r²SCAN gives S8Si3Sn (P-4) a ΔEf of -0.7 eV per atom.
r²SCAN predicts that HfNi3 (Pm-3m) has a V/N of 13 Å^3/atom.